Calculated properties

| Compound | Symmetry | Functional | Density [g/cm³] | Energy above competing phases [meV/atom] | Cohesive energy [eV/atom] |
|---|---|---|---|---|---|
| Mo4O15Y2 | P21/c, #14 | r²SCAN | 3.98 | -3 | 6.10 |